At the r2SCAN+D3(BJ) level, ZrTeS2 [#6] (+3% (001) biaxial strain) shows a lattice constant a of 5.649 Å, a lattice constant b of 3.871 Å, a lattice constant c of 9.182 Å, a density of 4.708 g/cm³, a mean distance to the nearest neighbour of 2.480 Å and a shortest distance from S to its first shell of neighbours of 2.058 Å.
At the DFT-PBEsol level, Ti8CoPd3 [#123] (+2% (110) biaxial strain) shows a lattice constant a of 3.037 Å, a lattice constant c of 20.08 Å, a density of 6.830 g/cm³, a mean distance to the nearest neighbour of 2.662 Å, a shortest distance from Co to its first shell of neighbours of 2.561 Å and a longest distance from Co to its first shell of neighbours of 2.631 Å.
At the DFT (r2SCAN) level, Pd6NiAu [P4/mmm] (spins alternating (100) planes) shows a lattice constant a of 3.894 Å, a lattice constant c of 7.837 Å, a density of 12.50 g/cm³ and a mean distance to the nearest neighbour of 2.705 Å.
According to HSE06+D3, Bi2Sb2STe5 [P2/m] (+0.5% biaxial strain in the (001) plane) has a lattice constant a of 7.395 Å, a lattice constant b of 4.274 Å, a lattice constant c of 10.44 Å, a density of 6.901 g/cm³, a mean distance to the nearest neighbour of 3.000 Å and a shortest distance from Bi to its first shell of neighbours of 3.031 Å.